Computed values

Task: estimate the r2SCAN+rVV10 result for GaSi<sub>2</sub>AsTe<sub>6</sub> (space group R3).
Answer: V/N 29.2 Å3/atom